When CsRhSeS (R3m) is calculated with LDA (remark: doubtful: it includes the strain energy of another functional's geometry), the energy relative to the composition-weighted average of CsRhSe₂ and CsRhS₂ in their R-3m forms is 5.297 meV per atom.